- pristine (110) facet of Mo, ordered monolayer of the alkyne C8H6 (R-C≡CH → RCC* + ½ H2, R = phenyl), 4.77 molecules per nm², 2 per cell: r2SCAN+rVV10 on rev-vdW-DF2 geometries (remark: this kind of calculation missed its lab check; such changes were mostly too negative) ΔΦ -0.76 eV
- pristine (0001) face of the α polymorph of Al2O3, ordered monolayer of the phosphonic acid C12H27O3P (R-PO(OH)2 → RPO3H* + H*, R = dodecyl, H* on a surface anion), 5.11 molecules per nm², 1 per cell: BEEF-vdW on rev-vdW-DF2 geometries (remark: this kind of calculation missed its lab check; such changes were mostly too negative; protons moved, so the layer isn't quite the equation's product; includes a rearrangement of the surface) work function shift relative to the uncoated surface, from the vacuum potential step in the absence of band bending -0.06 eV
- pristine (111) facet of Ag, ordered monolayer of the phosphonic acid C10H6F17O3P (R-PO(OH)2 → RPO3H* + ½ H2, R = 1H,1H,2H,2H-perfluorodecyl), 2.78 molecules per nm², 1 per cell: rev-vdW-DF2 (remark: this kind of calculation missed its lab check; such changes were mostly too negative) ΔΦ 0.92 eV
- clean monoclinic HfO2(001), ordered monolayer of the carboxylic acid C13H26O2 (R-COOH → RCOO* + H*, R = dodecyl, H* on a surface anion), 3.79 molecules per nm², 1 per cell: optB88-vdW on rev-vdW-DF2 geometries (remark: this kind of calculation missed its lab check; such changes were mostly too negative; includes a rearrangement of the surface) work function shift relative to the uncoated surface, from the vacuum potential step in the absence of band bending -1.82 eV
- clean monoclinic WO3(001), ordered monolayer of the alcohol C4H10O (R-OH → RO* + H*, R = butyl, H* on a surface anion), 1.84 molecules per nm², 1 per cell: BEEF-vdW on rev-vdW-DF2 geometries (remark: this kind of calculation missed its lab check; such changes were mostly too negative; protons moved, so the layer isn't quite the equation's product) work function shift relative to the uncoated surface, from the vacuum potential step in the absence of band bending -1.26 eV
- pristine (111) facet of Cu, ordered monolayer of the phosphonic acid C6H7O3P (R-PO(OH)2 → RPO3H* + ½ H2, R = phenyl), 4.55 molecules per nm², 2 per cell: optB88-vdW on rev-vdW-DF2 geometries (remark: this kind of calculation missed its lab check; such changes were mostly too negative; noisy by about 0.05 eV) ΔΦ -1.14 eV
- SiO2(101) (α-cristobalite, 4.9 single Si-OH/nm²), ordered monolayer of the aminosilane C15H35NSi (O-H* + R-SiMe2(NMe2) → O-SiMe2R* + HNMe2, R = undecyl), 2.45 molecules per nm², 2 per cell: r2SCAN+rVV10 on rev-vdW-DF2 geometries (remark: this kind of calculation missed its lab check; such changes were mostly too negative) work function shift relative to the uncoated surface, from the vacuum potential step in the absence of band bending -0.73 eV
- unfunctionalized Cu2O(111), ordered monolayer of the thiol C11H24OS (R-SH → RS* + H*, R = 11-hydroxyundecyl, H* on a surface anion), 4.84 molecules per nm², 3 per cell: optB88-vdW on rev-vdW-DF2 geometries (remark: this kind of calculation missed its lab check; such changes were mostly too negative; a non-stoichiometric surface may be more stable; the molecules pull a cation off the surface, and may etch it) work function shift relative to the uncoated surface, from the vacuum potential step in the absence of band bending -0.59 eV
- pristine (0001) facet of Ru, ordered monolayer of the alcohol C8H18O (R-OH → RO* + ½ H2, R = octyl), 4.54 molecules per nm², 2 per cell: BEEF-vdW on rev-vdW-DF2 geometries (remark: this kind of calculation missed its lab check; such changes were mostly too negative) ΔΦ -1.53 eV
- pristine (111) facet of Au, ordered monolayer of the phosphonic acid C6H7O3P (R-PO(OH)2 → RPO3H* + ½ H2, R = phenyl), 3.92 molecules per nm², 2 per cell: BEEF-vdW on rev-vdW-DF2 geometries (remark: this kind of calculation missed its lab check; such changes were mostly too negative; without the herringbone reconstruction) ΔΦ -0.94 eV
- pristine (0001) facet of Co, ordered monolayer of the amine C8H19N (R-NH2 → RNH2*, R = octyl), 4.76 molecules per nm², 1 per cell: optB88-vdW on rev-vdW-DF2 geometries (remark: this kind of calculation missed its lab check; such changes were mostly too negative; noisy by about 0.05 eV) ΔΦ -2.97 eV
- pristine (101) face of TiO2 in the anatase structure, ordered monolayer of the carboxylic acid C13H10O2 (R-COOH → RCOO* + H*, R = biphenyl-4-yl, H* on a surface anion), 2.58 molecules per nm², 1 per cell: BEEF-vdW on rev-vdW-DF2 geometries (remark: this kind of calculation missed its lab check; such changes were mostly too negative) work function shift relative to the uncoated surface, from the vacuum potential step in the absence of band bending -1.28 eV
- bare Ta(110), ordered monolayer of the thiol C8H18S (R-SH → RS* + ½ H2, R = octyl), 5.21 molecules per nm², 2 per cell: rev-vdW-DF2 (remark: this kind of calculation missed its lab check; such changes were mostly too negative) ΔΦ -2.59 eV
- bare Pt(111), ordered monolayer of the thiol C12H10S (R-SH → RS* + ½ H2, R = biphenyl-4-yl), 5 molecules per nm², 2 per cell: r2SCAN+rVV10 on rev-vdW-DF2 geometries (remark: this kind of calculation missed its lab check; such changes were mostly too negative) ΔΦ -2.61 eV
- β-Si3N4(0001) with 6.0 OH and 6.0 NH per nm², ordered monolayer of the silanetriol C11H26O4Si (O-H* + R-Si(OH)3 → O-Si(OH)2R* + H2O, R = 11-hydroxyundecyl), 2 molecules per nm², 1 per cell: optB88-vdW on rev-vdW-DF2 geometries (remark: this kind of calculation missed its lab check; such changes were mostly too negative; the silanes aren't cross-linked) work function shift relative to the uncoated surface, from the vacuum potential step in the absence of band bending -0.80 eV
- pristine (110) facet of W, ordered monolayer of the sulfonic acid C10H5F17O3S (R-SO3H → RSO3* + ½ H2, R = 1H,1H,2H,2H-perfluorodecyl), 2.83 molecules per nm², 1 per cell: r2SCAN+rVV10 on rev-vdW-DF2 geometries (remark: this kind of calculation missed its lab check; such changes were mostly too negative) ΔΦ -2.14 eV
- bare wurtzite ZnO(10-10), ordered monolayer of the phosphonic acid C4H11O3P (R-PO(OH)2 → RPO3H* + H*, R = butyl, H* on a surface anion), 2.98 molecules per nm², 1 per cell: BEEF-vdW on rev-vdW-DF2 geometries (remark: this kind of calculation missed its lab check; such changes were mostly too negative) work function shift relative to the uncoated surface, from the vacuum potential step in the absence of band bending -0.40 eV
- unfunctionalized TiN(100), ordered monolayer of the phosphonic acid C8H19O3P (R-PO(OH)2 → RPO3* + H2, R = octyl), 3.2 molecules per nm², 2 per cell: BEEF-vdW on rev-vdW-DF2 geometries (remark: this kind of calculation missed its lab check; such changes were mostly too negative) ΔΦ 0.90 eV
- clean monoclinic ZrO2(-111), ordered monolayer of the phosphonic acid C4H11O3P (R-PO(OH)2 → RPO3H* + H*, R = butyl, H* on a surface anion), 2.25 molecules per nm², 1 per cell: r2SCAN+rVV10 on rev-vdW-DF2 geometries (remark: this kind of calculation missed its lab check; such changes were mostly too negative; protons moved, so the layer isn't quite the equation's product) work function shift relative to the uncoated surface, from the vacuum potential step in the absence of band bending -0.98 eV